Within rev-vdW-DF2, CH$_3$(ads) on (Al,Ni)-terminated NiAl(110) with Al(CH$_3$)(ads) already present at 5.3 nm⁻² (0.94 nm² surface supercell) is found to have a shortest bond from adsorbate C to surface Al of 2.03 Å and a C-H bond length within the adsorbate of 1.10 Å.